sodium potassium fluorosilicate (KNaSiF$_6$) (Pnma) was studied in r²SCAN, where its formation energy from the elements equals -3.4 eV per atom.